DFT results

BiIn<sub>2</sub>Hg<sub>4</sub>Sr<sub>2</sub>Sb in Cm, no. 8 by DFT (LDA) (remark: doubtful: it includes the strain energy of another functional's geometry) -> SrHg<sub>2</sub>InBi–SrHg<sub>2</sub>InSb mixing energy (C2/m endmembers as reference) 1.001 meV atom⁻¹